Calculated properties

CH$_3$C* dissociation to CH$_2$C* + H* at the (110) surface of molybdenum by harmonic transition-state theory on r2SCAN+rVV10//rev-vdW-DF2 (remark: the same calculation in rev-vdW-DF2 missed its lab check on barriers) → log10 of the forward rate constant in s⁻¹ (200 °C) 7.9, log10 of the forward rate constant in s⁻¹ (300 °C) 8.7, log10 of the forward rate constant in s⁻¹ (400 °C) 9.3, log10 of the backward rate constant in s⁻¹ (300 °C, per site at unit coverages) 6.5
reaction Ru(C2H5)Cp(CO)2* + O* → Ru(C2H5)Cp(CO)* + CO2* on Ru(10-15) by harmonic transition-state theory on rev-vdW-DF2 (remark: this method missed its lab check on barriers; a lower path, on which other bonds change too, may exist; a much lower path may exist) → log10 of the forward rate constant in s⁻¹ (200 °C, per site at unit coverages) -10.2, log10 of the forward rate constant in s⁻¹ (300 °C, per site at unit coverages) -6.1, log10 of the forward rate constant in s⁻¹ (400 °C, per site at unit coverages) -3.2, log10 of the backward rate constant in s⁻¹ (300 °C, per site at unit coverages) -13.7
SiHF$_2$* dissociation to SiF$_2$* + H* at the (211) surface of rhodium by harmonic transition-state theory on RPBE//rev-vdW-DF2 (remark: the saddle is mainly another motion than the bond's breaking) → log10 of the forward rate constant in s⁻¹ (200 °C) 12.1, log10 of the forward rate constant in s⁻¹ (300 °C) 12.1, log10 of the forward rate constant in s⁻¹ (400 °C) 12.1, log10 of the backward rate constant in s⁻¹ (300 °C, per site at unit coverages) 2.3